First-principles data

compound; space group; system; expt.; method; result
TiPdGe; P4/nmm; -; -; DFT (r2SCAN); "volumetric mass density 7.879 g/cm³; average nearest-neighbor distance ⟨dNN⟩ 2.590 Å; unit cell dimension a 3.780 Å; lattice parameter c 6.694 Å; ⟨d⟩ from the Ti site to its 12 NNs 2.761 Å"
Ge2Sb2Se5; Cm; -; -; DFT (r2SCAN); "volumetric mass density 5.420 g/cm³; average nearest-neighbor distance ⟨dNN⟩ 2.619 Å; unit cell dimension a 12.73 Å; unit-cell parameter b 5.705 Å; lattice parameter c 8.972 Å; β (conventional cell) 132.6 deg"
TiMnS4; P21/c; -; -; DFT (PBEsol); "volumetric mass density 4.108 g/cm³; average nearest-neighbor distance ⟨dNN⟩ 2.298 Å; unit cell dimension a 5.817 Å; unit-cell parameter b 5.638 Å; lattice parameter c 5.700 Å; β (conventional cell) 92.45 deg"
rock-salt YN; Fm-3m; -0.8% biaxial strain in the (001) plane; unstrained YN (Fm-3m): density 5.89 g/cm³ (X-ray density); DFT (r2SCAN); "volumetric mass density 5.893 g/cm³; average nearest-neighbor distance ⟨dNN⟩ 2.429 Å; shortest bond length from N to its first coordination sphere 2.429 Å; maximum distance from N to its first-shell neighbors 2.458 Å; (001) out-of-plane strain 0.421 %"
W15Co; Pm-3m; -; -; DFT (PBEsol); "volumetric mass density 18.93 g/cm³; average nearest-neighbor distance ⟨dNN⟩ 2.712 Å; unit cell dimension a 6.275 Å; ⟨d⟩ from the W site to its 8 NNs 2.718 Å"
BiAlO3; I4/mcm; -; BiAlO3 (perovskite, R3c): density 8.201 g/cm³ (from unit-cell volume); DFT (PBEsol); "volumetric mass density 8.835 g/cm³; average nearest-neighbor distance ⟨dNN⟩ 2.011 Å; unit cell dimension a 5.293 Å; lattice parameter c 7.620 Å; ⟨d⟩ from the Bi site to its 4 NNs 2.444 Å"
Ga7P4Sb3; Cm; Cm order with 33% unlike pairs; -; DFT (PBE); "volumetric mass density 4.744 g/cm³; average nearest-neighbor distance ⟨dNN⟩ 2.466 Å; unit cell dimension a 13.55 Å; unit-cell parameter b 4.110 Å; lattice parameter c 12.34 Å; β (conventional cell) 95.58 deg"
trigermanium tetranitride (Ge3N4); I-43d; +1.2% uniaxial strain along [110]; unstrained Ge3N4 (hexagonal): density 5.25 g/cm³ (powder, 298 K); DFT (PBEsol); "volumetric mass density 5.722 g/cm³; average nearest-neighbor distance ⟨dNN⟩ 1.850 Å; shortest bond length from N to its first coordination sphere 1.850 Å; maximum distance from N to its first-shell neighbors 1.857 Å; average transverse strain -0.318 %"
GaTaSe4; Cmmm; -; -; DFT (PBE); "volumetric mass density 6.355 g/cm³; average nearest-neighbor distance ⟨dNN⟩ 2.535 Å; unit cell dimension a 8.600 Å; unit-cell parameter b 9.350 Å; lattice parameter c 3.682 Å; ⟨d⟩ from the Ga site to its 6 NNs 2.629 Å"
WSTe; P-6m2; -; -; rev-vdW-DF2; "volumetric mass density 8.889 g/cm³; average nearest-neighbor distance ⟨dNN⟩ 2.584 Å; unit cell dimension a 3.339 Å; lattice parameter c 13.29 Å; ⟨d⟩ from the W site to its 6 NNs 2.584 Å"
SrSiSb2; P3m1; -; -; DFT (PBEsol); "volumetric mass density 4.534 g/cm³; average nearest-neighbor distance ⟨dNN⟩ 2.738 Å; unit cell dimension a 4.021 Å; lattice parameter c 9.397 Å; ⟨d⟩ from the Sr site to its 4 NNs 3.289 Å"
GeTiO3; P4mm; -; -; DFT (PBEsol); "volumetric mass density 4.537 g/cm³; average nearest-neighbor distance ⟨dNN⟩ 1.901 Å; unit cell dimension a 3.715 Å; lattice parameter c 4.470 Å; ⟨d⟩ from the Ge site to its 8 NNs 2.498 Å"
tantalum(IV) oxide (TaO2); I41/amd; -; TaO2 (phase not stated): density 10 g/cm³ (tetragonal); DFT (PBE); "volumetric mass density 9.808 g/cm³; average nearest-neighbor distance ⟨dNN⟩ 2.020 Å; unit cell dimension a 4.040 Å; lattice parameter c 8.837 Å; shortest Ta–X distance (X any atom) 2.020 Å"
gallium mononitride (GaN); R-3m; -; GaN (wurtzite, P63mc): density 6.1 g/cm³ (300 K); DFT (PBE); "volumetric mass density 5.629 g/cm³; average nearest-neighbor distance ⟨dNN⟩ 1.765 Å; unit cell dimension a 3.193 Å; lattice parameter c 16.79 Å; shortest Ga–X distance (X any atom) 2.010 Å"
In2GaAs3; Imm2; -; -; DFT (PBEsol); "volumetric mass density 5.517 g/cm³; average nearest-neighbor distance ⟨dNN⟩ 2.516 Å; unit cell dimension a 4.198 Å; unit-cell parameter b 12.61 Å; lattice parameter c 5.959 Å; ⟨d⟩ from the As site to its 4 NNs 2.577 Å"
Hf4Cr2BN; P-3m1; -; -; DFT (PBE); "volumetric mass density 11.07 g/cm³; average nearest-neighbor distance ⟨dNN⟩ 2.447 Å; unit cell dimension a 3.190 Å; lattice parameter c 14.35 Å; ⟨d⟩ from the Cr site to its 12 NNs 3.026 Å"
InAuH2O4; Pm; -; -; DFT (PBE); "volumetric mass density 7.474 g/cm³; average nearest-neighbor distance ⟨dNN⟩ 1.432 Å; unit cell dimension a 4.559 Å; unit-cell parameter b 3.539 Å; lattice parameter c 5.206 Å; β (conventional cell) 92.28 deg"
Ca2TiSnO6; I4/m; -; -; DFT (PBEsol); "volumetric mass density 4.814 g/cm³; average nearest-neighbor distance ⟨dNN⟩ 2.051 Å; unit cell dimension a 5.459 Å; lattice parameter c 7.935 Å; ⟨d⟩ from the Ca site to its 12 NNs 2.772 Å"
NbTi2C2Si; P-6m2; -; -; DFT (r2SCAN); "volumetric mass density 5.407 g/cm³; average nearest-neighbor distance ⟨dNN⟩ 2.236 Å; unit cell dimension a 3.107 Å; lattice parameter c 17.69 Å; ⟨d⟩ from the Nb site to its 3 NNs 2.175 Å"
NiIn2; P-3m1; -; -; DFT (PBEsol); "volumetric mass density 8.478 g/cm³; average nearest-neighbor distance ⟨dNN⟩ 2.626 Å; unit cell dimension a 3.191 Å; lattice parameter c 6.405 Å; ⟨d⟩ from the In site to its 3 NNs 2.626 Å"
InGaMgO4; R3m; -; -; DFT (PBEsol); "volumetric mass density 5.561 g/cm³; average nearest-neighbor distance ⟨dNN⟩ 1.987 Å; unit cell dimension a 3.341 Å; lattice parameter c 25.28 Å; ⟨d⟩ from the Mg site to its 4 NNs 1.983 Å"
PtPd2NiSi4; Pm; -; -; DFT (PBEsol); "volumetric mass density 8.603 g/cm³; average nearest-neighbor distance ⟨dNN⟩ 2.372 Å; unit cell dimension a 5.454 Å; unit-cell parameter b 3.471 Å; lattice parameter c 5.903 Å; β (conventional cell) 90.26 deg"
Ti2Re2SSe7; P3m1; -; -; r2SCAN+D3(BJ); "volumetric mass density 6.944 g/cm³; average nearest-neighbor distance ⟨dNN⟩ 2.512 Å; unit cell dimension a 3.422 Å; lattice parameter c 24.83 Å; ⟨d⟩ from the Ti site to its 6 NNs 2.528 Å"
W3Ru; Pm-3n; -; -; DFT (PBEsol); "volumetric mass density 17.78 g/cm³; average nearest-neighbor distance ⟨dNN⟩ 2.552 Å; unit cell dimension a 4.959 Å; ⟨d⟩ from the Ru site to its 12 NNs 2.772 Å"